Simulation summary

Compound; Symmetry; Theory; net spin moment [Bohr magnetons per atom]
Li2Ti2O5; Ccc2; PBE; 0.00
natisite-type Li2TiGeO5; -; r2SCAN+rVV10; 0.00
Cs5GdO4; C2; PBE; 0.70
KPdVF7; C2/c; r2SCAN+U; 0.00
TiB4F3; P4/mmm; PBE; 0.17
K2MnF6; P63mc; r2SCAN; 0.33
YAuAl; Pnma; r2SCAN; 0.00
YSc2O4; Cmcm; PBE; 0.00